Crystal	Space group	Theory	Remark	Mixing energy relative to BaSnO3 and BaNbO3 in the Pm-3m structure [meV/atom]
cubic Ba2NbSnO6	Fm-3m	SevenNet-0 (machine-learned potential)	doubtful: the cell and its end members may not have kept one structure	14.47